Computed values

DFT (PBE) gives CuAu-I AlInAs₂ a CBM effective mass of 0.06 m₀.
DFT (r2SCAN) gives Sn₂WSiO₈ (R3m, #160) (at 1 GPa) an average volume per atom of 26.1 Å³/atom.
PBE+D3(BJ) predicts that Al₂SeS (P6₃mc, #186) has a lowest zone-center optical phonon frequency (negative if imaginary) of 23.56 1/cm, a mean electronic dielectric constant ε_∞ of 6.358, a direction-averaged n(0) of 2.521 and a double refraction (n_e − n_o) of -0.335.
DFT (PBEsol) gives ZrHf₇Si₈ (Pmmm, #47) a density of states N(E) averaged over approximately E_F ± 0.4 eV of 0.499 states/eV per atom.
DFT (r2SCAN) predicts that LaScTaNbO₈ (P2, #3) has an E_f of -3.44 eV per atom.
PET-MAD-S 1.6 (machine-learned potential) predicts that NaLiV2O4 (P-3m1) (on the lattice of NaLiNb2O4) has an incompressibility of 78 GPa.
HSE03 predicts that Pb3STe2 (I4/mmm) (+0.8% biaxial strain in the (001) plane) has a calculated smallest direct gap of 0.679 eV.
DFT-LDA predicts that CsK₄ (C2/m, #12) (on the lattice of CsRb4) (remark: doubtful) has a DOS at the Fermi level of 0.786 states/eV per atom.
DFT (PBE) gives CoPd (P3m1, #156) (+2.4% uniaxial strain along [0001], other dimensions held) a mean nearest-neighbour (NN) spacing of 2.594 Å, a min. Co–1NN distance of 2.454 Å and a first-shell Co bond distance (max.) of 2.704 Å.
DFT (r2SCAN) gives Hf₂SSe₃ (P3̄m1, #164) (P-3m1 order with 12% unlike pairs) (remark: doubtful: it includes the strain energy of another functional's geometry) a total energy with respect to the P3m1-ordered phase of 2.457 meV/atom.
CHGNet 0.3.0 (machine-learned potential) gives Y₂MoN₂O₂ (P6̄m2, #187) (at 2.5 GPa) an average volume per atom of 13.8 Å³/atom.
MACE-MPA-0+D3(BJ) (machine-learned potential) predicts that MgCdS₂ (P3m1, #156) has an average volume per atom of 23.8 Å³/atom.